## PdBaSe₂O₆ [C2/c]
DFT (PBEsol) results
wavenumber of the lowest-lying optical phonon at the Brillouin zone centre (negative if imaginary): 30.43 cm⁻¹
direction-averaged optical dielectric constant: 4.025
polarization-averaged long-wavelength refractive index: 2.006

## Cu₃Mg₂As [R3̄m]
r2SCAN meta-GGA results
remark: without LO-TO splitting
ω_max(Γ): 287 cm⁻¹

## AuLiTe [F4̄3m]
mBEEF results
density of states N(E) averaged over approximately EF ± 0.2 eV: 0.047 states/eV per atom

## PdNiLaAs₂ [I4̄m2], under biaxial strain of +1% in the (110) plane
DFT (PBEsol) results
volume per atom: 18.1 Å^3/atom